Si(110):H with one H on every atop site, band of the antisymmetric Si-C stretch of CH3 bonded to Si (mixed with the rock of CH3 bonded to Si; one mode per cell) at the reacting site after the step Si-H* + SiMe3(NMe2) → Si-SiMe3* + HNMe2, 1.3 nm² cell | rev-vdW-DF2 (remark: the product may have lower forms) | harmonic vibrational frequency 670 cm^-1
alpha-cristobalite SiO2 (101) surface carrying 4.9 × 10¹⁴ single silanols/cm², band of the symmetric Hf-O stretch of O bonded to two Hf (mixed with the skeletal bend at Hf bonded to three Cl and two O; one mode per cell) at the reacting site after the step Hf-O-H* + HfCl4 → Hf-O-HfCl3* + HCl (earlier: HfCl4 binds at O-H and loses Cl as HCl, then H2O replaces the grafted group's Cl with OH, releasing HCl (three times)), 1.6 nm² cell | r²SCAN+rVV10 (remark: such values missed their lab check in r2SCAN+rVV10; the product may have lower forms; less sure, as it couples to atoms that were held) | harmonic vibrational frequency 629 cm^-1